Calculated properties

We ran r²SCAN+rVV10 on triclinic TlO(CH$_4$N$_2$)(CH$_4$PO$_3$N$_2$)(CH$_5$PO$_3$N$_2$)$_2$(OH)$_2$ (P1) (remark: the magnetic order is undecided) and found that its largest local moment is 0.80 μ_B, its μ_0M_s is 0.05 T and its energy gain of the FM state over the most stable alternative spin configuration is 1 meV per magnetic atom. We ran r2SCAN on monoclinic cerium carbodiimide (C2/m) (remark: the magnetic order is undecided) and found that its largest local moment is 0.95 μ_B and its μ_0M_s is 0.15 T. When ScHf5Si4 (P4/m) is calculated with r2SCAN, the largest local moment is 0.16 μ_B, the μ_0M_s is 0.05 T and the absolute spin polarisation at the Fermi level is 0.00 %. We ran r²SCAN+rVV10 on triclinic Co1 Cr8 F48 Mg3 (P-1) (remark: the magnetic order is undecided) and found that its largest local moment is 3.05 μ_B, its μ_0M_s is 0.08 T, its absolute spin polarisation at the Fermi level is 100 % and its energy gain of the FM state over the most stable alternative spin configuration is -8 meV per magnetic atom. When triclinic Ag3 O12 V4 (P1) is calculated with r²SCAN+U, the largest local moment is 0.36 μ_B, the μ_0M_s is 0.00 T and the energy gain of the FM state over the most stable alternative spin configuration is -1 meV per magnetic atom. When triclinic Ga11 Ru1 Se30 (P1) is calculated with r²SCAN+rVV10 (remark: the magnetic order is undecided), the largest local moment is 0.59 μ_B, the μ_0M_s is 0.01 T and the energy gain of the FM state over the most stable alternative spin configuration is 0.0 meV per magnetic atom. When triclinic Mn3 O8 Te1 (P1) is calculated with r²SCAN+U (remark: the magnetic order is undecided), the largest local moment is 3.32 μ_B, the μ_0M_s is 0.00 T and the energy gain of the FM state over the most stable alternative spin configuration is -1 meV per magnetic atom. We ran HSEsol on triclinic Al1 Ga14 Ni1 O24 (P1) (remark: the magnetic order is undecided) and found that its largest local moment is 0.84 μ_B and its μ_0M_s is 0.03 T. When Mg3IrO6 (R-3) is calculated with r²SCANh, the largest local moment is 1.25 μ_B, the μ_0M_s is 0.00 T and the energy gain of the FM state over the most stable alternative spin configuration is -37 meV per magnetic atom. When Sr2NiRh3 (R-3m) is calculated with r2SCAN, the largest local moment is 0.50 μ_B, the μ_0M_s is 0.01 T, the absolute spin polarisation at the Fermi level is 15 % and the energy gain of the FM state over the most stable alternative spin configuration is -7 meV per magnetic atom. We ran r²SCAN+U on Ba5Gd8Co4O21 (I4/m) and found that its largest local moment is 6.87 μ_B, its μ_0M_s is 0.00 T and its energy gain of the FM state over the most stable alternative spin configuration is -7 meV per magnetic atom. When monoclinic Ge15 Mo1 O56 Sc16 (C2/m) is calculated with r2SCAN (remark: the magnetic order is undecided), the largest local moment is 1.02 μ_B and the μ_0M_s is 0.03 T. When Fe5B3 (I4/mcm) is calculated with r2SCAN, the largest local moment is 2.42 μ_B, the μ_0M_s is 1.88 T, the absolute spin polarisation at the Fermi level is 21 % and the energy gain of the FM state over the most stable alternative spin configuration is 103 meV per magnetic atom. We ran r2SCAN on hexagonal Co4 Fe1 Si3 Th1 (P6$_3$/m) (remark: the magnetic order is undecided) and found that its largest local moment is 2.02 μ_B, its μ_0M_s is 0.06 T, its absolute spin polarisation at the Fermi level is 9 % and its energy gain of the FM state over the most stable alternative spin configuration is 0.0 meV per magnetic atom. We ran r2SCAN on tetragonal Al4 Fe3 Mn1 (I4/mmm) and found that its largest local moment is 3.19 μ_B, its μ_0M_s is 0.65 T, its absolute spin polarisation at the Fermi level is 29 % and its energy gain of the FM state over the most stable alternative spin configuration is -131 meV per magnetic atom. We ran r2SCAN on orthorhombic Co1 Ge1 V1 (Pnma) and found that its largest local moment is 1.52 μ_B, its μ_0M_s is 0.00 T, its absolute spin polarisation at the Fermi level is 0.00 % and its energy gain of the FM state over the most stable alternative spin configuration is -36 meV per magnetic atom.